First-principles data

* (110)-oriented Y5CuGa4 surface (P4/mmm, #123), film thickness 9.8 Å: r2SCAN+SOC N(E) within ~0.2 eV of EF 0.594 states/eV per atom
* Au2AgAl (P4/mmm, #123): LDA N(E) within ~0.2 eV of EF 0.265 states/eV per atom
* (11-20)-oriented ScAl2 surface (P6/mmm, #191), film thickness 8.9 Å: HSE06 N(E) within ~0.2 eV of EF 0.410 states/eV per atom
* (110)-oriented TaMo surface (I4/mmm, #139), film thickness 8.0 Å: PBEsol N(E) within ~0.2 eV of EF 1.075 states/eV per atom
* Pd7SnP2 (Fmmm): BEEF-vdW N(E) within ~0.2 eV of EF 0.466 states/eV per atom
* (101)-oriented BaIr2As2 surface (I4/mmm, #139), film thickness 15.4 Å: BEEF-vdW N(E) within ~0.2 eV of EF 0.404 states/eV per atom
* (001)-oriented Sc5S2 surface (C2/c, #15), film thickness 12.4 Å: HSE12s N(E) within ~0.2 eV of EF 0.800 states/eV per atom
* (10-10)-oriented CaScSe2 surface (R-3m, #166), film thickness 3.4 Å: LDA N(E) within ~0.2 eV of EF 0.827 states/eV per atom